electron-impact dissociative attachment of AsHCl$_2$ gas forming AsHCl and Cl⁻ / CCSD(T)//ωB97X-D3(BJ) (remark: not checked against measurements) / reaction threshold energy from thermochemistry at 0 K -0.41 eV
gas-phase dissociative electron attachment e⁻ + YCl2(OMe) → YCl(OMe) + Cl⁻ / B2GP-PLYP-D3(BJ)//ωB97X-D3(BJ) (remark: not checked against measurements) / reaction threshold energy from thermochemistry at 0 K 1.73 eV
the gas-phase dissociative ionization e⁻ + SiF3(StBu) → SiF3 + StBu⁺ (rearranged) + 2 e⁻ / PBE0-D3(BJ)//ωB97X-D3(BJ) (remark: not checked against measurements) / reaction threshold energy from thermochemistry at 0 K 10.25 eV
gas-phase dissociative electron attachment e⁻ + SnCl3(NMe2) → SnCl2(NMe2)⁻ + Cl / B2GP-PLYP-D3(BJ)//ωB97X-D3(BJ) (remark: not checked against measurements) / reaction threshold energy from thermochemistry at 0 K 0.10 eV
electron-impact dissociative attachment of SnOI gas forming SnI and O⁻ / PBE0-D3(BJ)//ωB97X-D3(BJ) (remark: not checked against measurements) / reaction threshold energy from thermochemistry at 0 K 1.95 eV
e + Sn(O$_2$CH)$_2$ → O$_2$CH + Sn(O$_2$CH)+ + 2e (dissociative ionization, gas phase) / r2SCAN-D4//ωB97X-D3(BJ) (remark: not checked against measurements) / reaction threshold energy from thermochemistry at 0 K 11.03 eV
gas-phase electron-impact dissociative ionization e + YOF → YO⁺ + F + 2e / r2SCAN-D4//ωB97X-D3(BJ) (remark: not checked against measurements) / reaction threshold energy from thermochemistry at 0 K 12.03 eV
the gas-phase dissociative ionization e⁻ + GeHCl → GeCl + H⁺ + 2 e⁻ / r2SCAN-D4//ωB97X-D3(BJ) (remark: not checked against measurements) / reaction threshold energy from thermochemistry at 0 K 16.32 eV
gas-phase dissociative ionization e⁻ + MeOH → CH3 + OH⁺ + 2 e⁻, parent molecule: methanol / r2SCAN-D4//ωB97X-D3(BJ) / reaction threshold energy from thermochemistry at 0 K 16.61 eV
electron-impact dissociative attachment of GaClI gas forming GaI and Cl⁻ / B2GP-PLYP-D3(BJ)//ωB97X-D3(BJ) (remark: not checked against measurements) / reaction threshold energy from thermochemistry at 0 K -1.33 eV
process Si$_2$H$_4$(g) + e⁻ → Si$_2$H$_3$(g) + H⁺(g) + 2e⁻, parent molecule: disilene / r2SCAN-D4//ωB97X-D3(BJ) (remark: not checked against measurements) / reaction threshold energy from thermochemistry at 0 K 16.91 eV
electron-impact ion-pair formation from gas-phase AgCl(N$_2$) giving Ag(N$_2$)⁺ and Cl⁻ / r2SCAN-D4//ωB97X-D3(BJ) (remark: not checked against measurements) / reaction threshold energy from thermochemistry at 0 K 7.38 eV
dissociative attachment process e + WOF → F + WO⁻ in the gas phase / CCSD(T)//ωB97X-D3(BJ) (remark: not checked against measurements) / reaction threshold energy from thermochemistry at 0 K 4.80 eV
gas-phase dissociative electron attachment e⁻ + AlMe2Cl → AlMeCl⁻ + CH3 / ωB97M-V//ωB97X-D3(BJ) (remark: not checked against measurements) / reaction threshold energy from thermochemistry at 0 K 2.04 eV
gas-phase dissociative ionization e⁻ + Ge(O)Me2 → Ge(O)Me + CH3⁺ + 2 e⁻ / ωB97M-V//ωB97X-D3(BJ) (remark: not checked against measurements) / reaction threshold energy from thermochemistry at 0 K 12.59 eV
the gas-phase dissociative ionization e⁻ + C2F5Br → CF2Br⁺ + CF3 + 2 e⁻, parent molecule: bromopentafluoroethane / ωB97M-V//ωB97X-D3(BJ) / reaction threshold energy from thermochemistry at 0 K 12.26 eV
the gas-phase dissociative electron attachment e⁻ + YCl2(OiPr) → YCl2 + OiPr⁻ / r2SCAN-D4//ωB97X-D3(BJ) (remark: not checked against measurements) / reaction threshold energy from thermochemistry at 0 K 3.27 eV
gas-phase dissociative ionization e⁻ + BCl2(OtBu) → BCl(OtBu) + Cl⁺ + 2 e⁻ / PBE0-D3(BJ)//ωB97X-D3(BJ) (remark: not checked against measurements) / reaction threshold energy from thermochemistry at 0 K 17.96 eV
the gas-phase ion-pair formation e⁻ + tBuCOOH → (CH3)2CC(O)OH⁺ (rearranged) + CH3⁻ + e⁻, parent molecule: pivalic acid / PBE0-D3(BJ)//ωB97X-D3(BJ) (remark: not checked against measurements) / reaction threshold energy from thermochemistry at 0 K 10.38 eV
the gas-phase ion-pair formation e⁻ + PHF → PH⁺ + F⁻ + e⁻ / B2GP-PLYP-D3(BJ)//ωB97X-D3(BJ) (remark: not checked against measurements) / reaction threshold energy from thermochemistry at 0 K 11.34 eV
the gas-phase dissociative electron attachment e⁻ + IrH2F2 → IrH2F⁻ + F / ωB97M-V//ωB97X-D3(BJ) (remark: not checked against measurements) / reaction threshold energy from thermochemistry at 0 K 1.86 eV
the gas-phase dissociative electron attachment e⁻ + SiMe3(CH2tBu) → SiMe2(CH2tBu)⁻ + CH3 / B2GP-PLYP-D3(BJ)//ωB97X-D3(BJ) (remark: not checked against measurements) / reaction threshold energy from thermochemistry at 0 K 2.88 eV
the gas-phase dissociative ionization e⁻ + InMeBr2 → InBr2 + CH3⁺ + 2 e⁻ / B2GP-PLYP-D3(BJ)//ωB97X-D3(BJ) (remark: not checked against measurements) / reaction threshold energy from thermochemistry at 0 K 12.30 eV
the gas-phase dissociative electron attachment e⁻ + GaHI2 → GaHI⁻ + I / r2SCAN-D4//ωB97X-D3(BJ) (remark: not checked against measurements) / reaction threshold energy from thermochemistry at 0 K 0.94 eV